Calculated properties

formula & symmetry & case & functional & remark & result \\
\hline
orthorhombic perovskite ZrPbO$_{3}$ & Pbam & Se dopant on an O site, Wyckoff 4f site, coordinated by 2 Zr at an average distance of 2.05 Å, chemical potentials of the pure elemental phases & rev-vdW-DF2 with HSE06 band edges & a lower state may be missing; not checked against measurements & midgap formation energy 4.15 eV; equilibrium charge state for a mid-gap Fermi level 0.00 e \\
fluorinated m-ZrO$_{2}$(-111) with F density 18.0 nm⁻² & - & etch step HF(g) → F (on 1 Zr) + H (on 1 O), with the surface's Zr-F and Zr-F formed, and O-Zr and Zr-F parted (HF splitting its H-F bond, starting over Zr and O), supercell cross-section 1.33 nm² & RPBE//r²SCAN+rVV10 & not checked against measurements; the surface is metastable, as it has a lower form & adsorption energy E$_{ads}$ before reaction (negative = exothermic) 0.01 eV; ΔE$_{rxn}$ from isolated reactants to product 0.80 eV \\
Si$_{3}$N$_{4}$/GaN system (polar GaN orientations) & - & Si atom (bonded to 4 N at 1.69 to 1.81 Å; 1.7 Å from the defect's centre; 3.0 Å into the amorphous Si3N4 from the interface at the N face (000-1) of GaN) at an N vacancy (charge +3; 4.0 Å into the amorphous Si3N4 from the interface at the N face (000-1) of GaN) in a stack & r²SCAN ΔSCF on HSE06 geometries & atoms' shifts narrowly missed their lab check; one small model of the interface; the frozen core made Si's shifts 12% too large in test molecules & Si 2p binding energy shift with respect to the same atom without the defect 2.06 eV \\
S vacancy near the interface between amorphous SiO$_{2}$ and monolayer MoS$_{2}$, SiO$_{2}$ on top & - & depth 1.5 Å in the MoS$_{2}$ monolayer from interface 1, 3 Mo neighbours & HISS & one site in one model; one charge is only metastable; the same calculation in HSE06 missed its lab check & E(+1/0) − E$_{v}$, 1L-MoS$_{2}$ -0.05 eV \\
F-covered AlN(0001) (3 F per 4 topmost Al) & - & surface Al atom (bonded to 3 N, and to P of the adsorbate; 1.7 Å below the adsorbate-free surface's top heavy atom) beside intact adsorbed PH3, adsorbed at a surface density of 1.00 × 10¹⁴ per cm² & r²SCAN ΔSCF on r²SCAN+rVV10 geometries & its lab check passed, but had no case like this; the slab has an unscreened polarization field; a bond of the surface opens & final-state contribution to the Al 2p3/2 core-level shift relative to the substrate peak 0.03 eV \\
hydroxylated α-Al$_{2}$O$_{3}$(0001) surface with 15.3 bridging OH groups per nm² & - & O atom (in C4H10AlO3; bonded to 2 O) of the adsorbed product of the step O-AlEt2* + O3 → O-AlEt(CH2CH2-OOOH)* (earlier: AlEt3 monomer binds at O-H and loses Et as C2H6), adsorbed at a surface density of 0.73 × 10¹⁴ per cm² & r²SCAN ΔSCF on r²SCAN+rVV10 geometries & its lab check passed, but had no case like this; the product may have lower forms & O 1s CLS in the initial-state approximation, relative to the substrate peak 4.94 eV \\
vacancy on the C site near the SiO$_{2}$-on-4H-SiC(1-100) interface & - & 4H-SiC side of interface 2, depth 1.2 Å, site with 4 Si neighbors & hybrid DFT (HSE06) & one site in one model; a metastable level; the carrier is trapped on other atoms nearby; involves a charge that breaks a bond of the interface's own; this method missed its lab check & defect level (-1/-2) above E$_{V}$ of 4H-SiC 2.62 eV; depth of the -1/-2 charge transition level below the conduction band edge of 4H-SiC 0.51 eV; (-1/-2) charge transition level above the a-SiO$_{2}$ VBM 5.12 eV; (-1/-2) charge transition level below the CBM of amorphous SiO$_{2}$ 2.35 eV \\
F migration toward the Si-terminated (021) face of ZrSi$_{2}$ from below & - & axes c < a < b, 1.6 F atoms/nm², from its most stable site 2.58 to 5.16 Å deep to that up to 2.58 Å deep & RPBE + harmonic transition-state theory on rescaled rev-vdW-DF2 geometries and vibrations & not checked against measurements; the saddle leads to a state with a displaced host atom & common logarithm of the first-order rate constant (s⁻¹) at 200 °C 9.7; common logarithm of the first-order rate constant (s⁻¹) at 300 °C 10.3; common logarithm of the first-order rate constant (s⁻¹) at 400 °C 10.7 \\
pristine (0001) facet of Re & - & ordered monolayer of the thiol C10H5F17S (R-SH → RS* + ½ H2, R = 1H,1H,2H,2H-perfluorodecyl) & r²SCAN+rVV10 on rev-vdW-DF2 geometries & not checked against measurements; a small difference, which magnifies errors & reaction energy per additional molecule as coverage goes from 2.54 to 3.05 nm⁻² (negative if favourable) -4.5 eV; reaction energy per additional molecule as coverage goes from 3.05 to 3.81 nm⁻² (negative if favourable) -2.6 eV \\
gallium antimonide (GaSb) & - & Ca dopant on a Ga site & r²SCAN+rVV10 & - & Ca–Sb nearest-neighbour bond length for charge -1 2.94 Å; distance of the Ca atom from the lattice site, charge -1 2.26 Å \\
pristine (110) facet of Cu & - & ordered monolayer of the carboxylic acid C7H6O2 (R-COOH → RCOO* + ½ H2, R = phenyl) & BEEF-vdW on rev-vdW-DF2 geometries & this kind of calculation missed its lab check & most stable coverage by energy per molecule (among 3.19, 3.72 and 4.46) 3.72 molecules/nm² \\
a C dangling bond (backed by three C) near the interface of SiO2 on diamond(111) & - & 0.7 Å into the diamond from interface 1, total charge 0, reaction: C• + H2O → C-OH + H & DFT (r2SCAN) & one path at one site in one model; an end point may not be fully relaxed; not checked against measurements & initial-state energy relative to the isolated neutral dangling bond and gas-phase H$_{2}$O -0.27 eV; transition-state energy, E$_{TS}$, with the bare neutral dangling bond and H$_{2}$O in the gas phase as the energy zero 2.96 eV; formation energy of the final state from the neutral dangling bond and gas-phase H$_{2}$O 2.31 eV \\
O vacancy in the interfacial region of orthorhombic HfO$_{2}$(100) on amorphous Al$_{2}$O$_{3}$ & - & distance to interface 2 = 0.1 Å, in a-Al$_{2}$O$_{3}$, nearest neighbors 2 × Al, 2 × Hf & DFT (r2SCAN) & one site in one model; a metastable level in HSE06; a lower structure may be missing; the same calculation in HSE06 missed its lab check & position of the +2/+1 level above the valence-band top of orthorhombic HfO$_{2}$ 3.58 eV \\
hydroxyl-covered anatase TiO$_{2}$(001) with a terminal OH density of 4.7 × 10¹⁴ cm⁻² & - & surface Ti atom (bonded to 6 O; 1.5 Å below the adsorbate-free surface's top heavy atom) beside intact adsorbed Hf(NMe2)4, adsorbed at a surface density of 0.78 × 10¹⁴ per cm² & PBEsol ΔSCF on r²SCAN+rVV10 geometries & its lab check passed, but had no case like this; the real surface's full reconstruction is left out; its calibration, in a metal, may not carry over; at best metastable, as a reacted form is lower; less sure, as electrons probably drifted into a level that the hole pulls down; less sure for a transition metal in a compound & Ti 2p3/2 binding energy (referenced to the vacuum level of the adsorbate-free surface, calibrated to one measured line) 462.97 eV \\
non-crystalline In–Ga–Zn oxide with [In]:[Ga]:[Zn] = 2:3:1 & - & O atom (bonded to 1 In and 2 Ga; 3.49 Å from the defect) at an O vacancy (charge +2; the missing O was bonded to 4 In; nearest metals In at 2.0 Å, In at 2.3 Å, In at 2.3 Å, In at 2.4 Å and Ga at 3.8 Å) & DFT (r2SCAN) & not checked against measurements; a learned potential made the glass; includes a lasting rearrangement of the glass; without the cell's charged background, about 0.2 eV higher per unit of positive charge; with the core hole its sign may differ & initial-state ΔBE(O 1s) vs. the O mean in the defect-free film 0.27 eV; change in the atom's initial-state O 1s binding energy on introducing the defect -0.04 eV \\
one adsorbed Ru atom on the bare (110) surface of InP & - & - & r²SCAN+rVV10 & this method missed its lab check on metal adatoms; one such structure, met by chance & adsorption energy vs. the gas-phase atom in the incorporated or restructured geometry -4.896 eV \\
reaction HfCp(NH)Cl2* → HfCp(NH)Cl* + Cl* on Hf/N-terminated HfN(100) & - & - & harmonic transition-state theory on rev-vdW-DF2 & this method missed its lab check on barriers & log₁₀ of the forward rate constant k$_{f}$ (s⁻¹) at 200 °C 11.6; log₁₀ of the forward rate constant k$_{f}$ (s⁻¹) at 300 °C 11.7; log₁₀ of the forward rate constant k$_{f}$ (s⁻¹) at 400 °C 11.8; log10 of the site-normalized backward rate constant in s⁻¹ at unit coverages, 300 °C 9.1 \\
amorphous Ga-Zn oxide (Ga:Zn = 1:2) & - & O atom (bonded to 4 Zn; 3.36 Å from the defect) at interstitial H (charge -1; as a hydroxyl; nearest metals Zn at 2.2 Å, Zn at 2.4 Å, Zn at 2.4 Å, Zn at 2.4 Å and Zn at 2.7 Å) & DFT (r2SCAN) & such values missed their lab check; a learned potential made the glass; metals trap two of the electrons, and in HSE06 such forms are almost never as stable as charge +1; includes a lasting rearrangement of the glass & oxygen-17 quadrupolar coupling C_Q -1.89 MHz; η$_{Q}$ 0.49 \\
pseudomorphic Al0.25Ga0.75N on GaN(0001) & - & N atom (bonded to 3 Ga at 1.86 to 2.02 Å and 1 Al at 1.91 Å; 3.2 Å from the defect's centre; 1.7 Å into the Al0.25Ga0.75N from the interface at the N face (000-1) of GaN) at an N vacancy (charge +3; 1.6 Å into the Al0.25Ga0.75N from the interface at the N face (000-1) of GaN) in a stack & r²SCAN ΔSCF on HSE06 geometries & atoms' shifts narrowly missed their lab check; one small model of the interface; the alloy is an ordered stand-in & N 1s binding energy shift with respect to the same atom without the defect 1.26 eV \\
4H-SiC(000-1) with single-bilayer steps and hydrogen passivation everywhere but the reaction site & - & reaction BH2* → BH* + H* (decomposition of an adsorbed fragment; the group's H moves to a surface Si atom that is two bonds from its site) at two neighbouring atoms of a step's edge (Si-BH2 and bare Si), periodic surface cell, 2.62 nm² & r²SCAN+rVV10 & - & transition-state Bader charge of the reacting Si atom 2.84 e; transition-state Bader charge of the reacting B atom 0.00 e; transition-state Bader charge of the reacting H atom -0.65 e \\
amorphous SnO$_{2}$ containing an H_i defect & - & mean across sites & DD-PBE0 & a learned potential made the glass; not checked against measurements; only 4 of 18 sites gave a value; in r2SCAN it would probably ionise first at some sites; a larger cell would probably lower r2SCAN's barrier at some sites & lowest activation energy for one-step transfer of H from metal to oxygen forming OH, charge -1 0.74 eV \\
gaseous MoPhCl5 & - & name: pentachloro(phenyl)molybdenum & binary-encounter-Bethe (BEB) theory on G0W0 levels//ωB97X-D3(BJ) & not checked against measurements & Maxwellian-averaged ionization rate coefficient at an electron temperature of 2 eV 9.9e-16 m³/s; Maxwellian-averaged ionization rate coefficient at an electron temperature of 3 eV 8.2e-15 m³/s; Maxwellian-averaged ionization rate coefficient at an electron temperature of 5 eV 5.3e-14 m³/s; Maxwellian-averaged ionization rate coefficient at an electron temperature of 10 eV 2.7e-13 m³/s \\
non-crystalline SiO$_{2}$ layer over a non-crystalline InGaZnO$_{4}$ underlayer & - & Ga vacancy with added 3 H (charge 0; 3.0 Å into the amorphous InGaZnO4 from the interface; nearest its centre are H at 1.3 Å, O at 1.7 Å and Ga at 1.8 Å) in a stack & PBEsol on HSE06 geometries & atoms' shifts narrowly missed their lab check; one small model of the interface; includes a wider rearrangement of the stack; an unsure alignment; atoms move off their sites & defect-induced initial-state ΔE$_{B}$(O 1s) for one atom at a distance of 1.7 Å from the defect center 0.60 eV; defect-induced initial-state ΔE$_{B}$(Ga 2p) for one atom at a distance of 1.8 Å from the defect center 0.33 eV; defect-induced O 1s BE shift without final-state effects (one atom 2.0 Å from the defect center, lower signed value of the 2 site types there) -0.33 eV; initial-state O 1s core-level shift (CLS) in binding energy due to the defect for a single atom at 2.0 Å from its centre (higher in value of 2 inequivalent sites there) 0.88 eV; defect-induced initial-state ΔE$_{B}$(O 1s) for one atom at a distance of 2.4 Å from the defect center 0.55 eV; defect-induced initial-state ΔE$_{B}$(O 1s) for one atom at a distance of 2.6 Å from the defect center -0.50 eV \\
substitutionally Cl-doped w-CdSe (P6_3mc), Cl on 6.25% of the Se sites, 1.1×10²¹ cm⁻³ & - & periodic doping with neutral atoms, cell held at the pristine r2SCAN+rVV10 size and shape & DFT (r2SCAN) & not checked against measurements & average linear lattice strain if the cell were allowed to relax 0.366 %; lattice strain parallel to c on releasing the cell constraint 0.435 %; basal-plane strain upon cell relaxation 0.332 %; solute lattice expansion coefficient (linear strain per solute number density) 3.33 Å3; theoretical ΔE$_{g}$ from dopant-induced strain only -0.028 eV \\